{"formula": "Nb3Si2(110)", "sg": "P4/mbm", "case": "top layer half a layer of Si, then Nb and, on the other side, top layer half a layer of Si, then Nb2Si2", "xc": "r2SCAN", "mean surface energy γ [J/m²]": 2.42, "mean tensile surface stress τ (in-plane average) [N/m]": 2.7}
{"formula": "Y2Co3Si5(110)", "sg": "Ibam", "case": "top layer half a layer of Y, then Si and, on the other side, top layer half a layer of Y, then 2 Si", "xc": "r2SCAN", "mean surface energy γ [J/m²]": 1.95, "mean tensile surface stress τ (in-plane average) [N/m]": 0.9}
{"formula": "CuAl2O4 spinel(100)", "case": "top layer 2 O, then 2 Al and 2 O and, on the other side, top layer Cu, then 2 O", "xc": "r2SCAN", "mean surface energy γ [J/m²]": 1.46, "mean tensile surface stress τ (in-plane average) [N/m]": 1.0}
{"formula": "ZnFeSnO4(101)", "sg": "Imma", "case": "top layer Fe, then Zn and, on the other side, top layer Zn, then 4 O", "xc": "r2SCAN", "mean surface energy γ [J/m²]": 1.08, "mean tensile surface stress τ (in-plane average) [N/m]": -0.1}
{"formula": "Sc6Ga2CO(101)", "sg": "P4/mmm", "case": "top layer ScO (out of Sc2O), then ScGa and, on the other side, top layer Sc (out of Sc2O), then ScGa", "xc": "r2SCAN", "mean surface energy γ [J/m²]": 1.65, "mean tensile surface stress τ (in-plane average) [N/m]": 1.3}
{"formula": "Sn5Te6(001)", "sg": "C2/m", "case": "top layer 2 Sn, then 3 Te and, on the other side, top layer 3 Te, then 3 Sn", "xc": "r2SCAN+rVV10", "mean surface energy γ [J/m²]": 0.37, "mean tensile surface stress τ (in-plane average) [N/m]": 0.9}
{"formula": "ScAuSi", "sg": "P-6m2", "case": "(10-11) surface, ending in Si over Sc and, on the other side, ending in Au over Sc", "xc": "r2SCAN", "mean surface energy γ [J/m²]": 1.54, "mean tensile surface stress τ (in-plane average) [N/m]": 0.9}
{"formula": "Hg2Ge2AsP3(20-1)", "sg": "C2", "case": "top layer Hg, then P and, on the other side, top layer P, then Ge", "xc": "r2SCAN", "mean surface energy γ [J/m²]": 0.67, "mean tensile surface stress τ (in-plane average) [N/m]": -0.2}
{"formula": "YFe4Si(001)", "sg": "Cmmm", "case": "top layer Fe2Si, then YFe2 and, on the other side, top layer YFe2, then Fe2Si", "xc": "r2SCAN", "mean surface energy γ [J/m²]": 2.14, "mean tensile surface stress τ (in-plane average) [N/m]": 1.6}
{"formula": "NaTb(SO4)2·H2O(11-20)", "sg": "P3_121", "case": "top layer 2 O, then 2 O and 2 O and, on the other side, top layer 3 O, then O2H2", "xc": "r2SCAN", "mean surface energy γ [J/m²]": 0.36, "occupied surface-state energy relative to the VBM [eV]": 0.51, "energy of the lowest unoccupied surface state below the CBM [eV]": 0.14, "mean tensile surface stress τ (in-plane average) [N/m]": 0.6}
{"formula": "LaCoAl4", "sg": "Pmma", "case": "(100) surface, ending in half a plane of Al over Al and Al and, on the other side, ending in half a plane of Al over LaCoAl", "xc": "r2SCAN", "mean surface energy γ [J/m²]": 1.64, "mean tensile surface stress τ (in-plane average) [N/m]": 1.1}
{"formula": "L10 NiPt(001)", "sg": "P4/mmm", "case": "top layer Ni, then Pt and, on the other side, top layer Pt, then Ni", "xc": "r2SCAN", "mean surface energy γ [J/m²]": 2.30, "mean tensile surface stress τ (in-plane average) [N/m]": 2.3}